{"compound": "a-In-Zn-O (cation ratio In:Zn = 1:1)", "system": "O atom (bonded to 3 In and 1 Zn; 3.87 Å from the defect) at an O vacancy with one H 2.0 Å away (charge -1; as H on metal; the missing O was bonded to 1 In and 3 Zn; the metals nearest to the vacant site are In at 1.6 Å, Zn at 1.9 Å, Zn at 2.1 Å, Zn at 2.6 Å and Zn at 3.3 Å)", "method": "r2SCAN meta-GGA", "remark": "such values missed their lab check; a learned potential made the glass; it may ionize in a larger cell; metals trap two of the electrons, and in HSE06 such forms are almost never as stable as charge +1", "nuclear quadrupole coupling constant C_Q of ¹⁷O [MHz]": -2.44, "electric field gradient asymmetry parameter": 0.85}
{"compound": "low-density amorphous InGaZnO4 (4.75 g/cm³)", "system": "O atom (bonded to 1 Ga and 2 Zn; 3.23 Å from the defect) at an O vacancy (charge +2; the missing O was bonded to 2 Ga and 2 Zn; nearest metals Ga at 1.7 Å, Zn at 2.1 Å, Ga at 2.5 Å, Zn at 2.7 Å and Ga at 3.1 Å)", "method": "r2SCAN meta-GGA", "remark": "such values missed their lab check; a learned potential made the glass; includes a lasting rearrangement of the glass", "nuclear quadrupole coupling constant C_Q of ¹⁷O [MHz]": 5.27, "electric field gradient asymmetry parameter": 0.14}
{"compound": "a-In-Ga-O (cation ratio In:Ga = 3:1)", "system": "O atom (bonded to 3 In and 1 Ga; 3.99 Å from the defect) at an O vacancy holding one H (charge +1; as H on metal; the missing O was bonded to 3 In and 1 Ga; nearest metals Ga at 2.0 Å, In at 2.1 Å, In at 2.2 Å, In at 2.4 Å and In at 3.6 Å)", "method": "r2SCAN meta-GGA", "remark": "such values missed their lab check; a learned potential made the glass", "nuclear quadrupole coupling constant C_Q of ¹⁷O [MHz]": 2.22, "electric field gradient asymmetry parameter": 0.73}
{"compound": "a-In–Ga–Zn–O with cation ratio In:Ga:Zn = 1:1:2", "system": "O atom (bonded to 2 In and 1 Zn; 3.42 Å from the defect) at an O vacancy (charge 0; the missing O was bonded to 2 In and 2 Zn; nearest metals Zn at 1.6 Å, In at 1.9 Å, In at 2.4 Å, Zn at 2.6 Å and Ga at 3.3 Å)", "method": "HSE06 on r2SCAN geometries", "remark": "such values missed their lab check; a learned potential made the glass", "nuclear quadrupole coupling constant C_Q of ¹⁷O [MHz]": 4.03}
{"compound": "amorphous In-Ga oxide (In:Ga = 1:5)", "system": "O atom (bonded to 1 In and 2 Ga; 2.21 Å from the defect) (the lower in coupling of 2 such) at an O vacancy (charge +2; the missing O was bonded to 3 Ga; nearest metals Ga at 1.8 Å, Ga at 1.9 Å, Ga at 3.3 Å, Ga at 3.5 Å and Ga at 3.6 Å)", "method": "HSE06 on r2SCAN geometries", "remark": "such values missed their lab check; a learned potential made the glass; includes a lasting rearrangement of the glass; the sign means little, as η is near 1", "nuclear quadrupole coupling constant C_Q of ¹⁷O [MHz]": -3.24}
{"compound": "a-Ga-Zn-O (cation ratio Ga:Zn = 1:1)", "system": "O atom (bonded to 1 Ga and 3 Zn; to 4 Zn without the defect; 2.68 Å from the defect) at an O vacancy with one H 2.2 Å away (charge -1; as H on metal; the missing O was bonded to 1 Ga and 3 Zn; the metals nearest to the vacant site are Ga at 1.5 Å, Zn at 1.7 Å, Zn at 1.8 Å, Zn at 2.0 Å and Ga at 3.3 Å)", "method": "HSE06 on r2SCAN geometries", "remark": "such values missed their lab check; a learned potential made the glass; metals trap two of the electrons", "nuclear quadrupole coupling constant C_Q of ¹⁷O [MHz]": 1.75}
{"compound": "a-In-Ga-O (cation ratio In:Ga = 2:1)", "system": "O atom (bonded to 2 In and 2 Ga; 2.80 Å from the defect) at an O vacancy holding one H (charge +1; as H on metal; the missing O was bonded to 2 In and 1 Ga; nearest metals Ga at 1.9 Å, In at 2.3 Å, In at 2.6 Å, In at 3.2 Å and In at 3.4 Å)", "method": "LAK on r2SCAN geometries", "remark": "such values missed their lab check; a learned potential made the glass", "nuclear quadrupole coupling constant C_Q of ¹⁷O [MHz]": -3.84}
{"compound": "a-In–Ga–Zn–O with cation ratio In:Ga:Zn = 5:1:3", "system": "O atom (bonded to 3 In and 1 Zn at 2.11 to 2.30 Å), defect-free, quenched sample 5", "method": "r2SCAN with semicore states", "remark": "such values missed their lab check; a learned potential made the glass", "nuclear quadrupole coupling constant C_Q of ¹⁷O [MHz]": 3.32}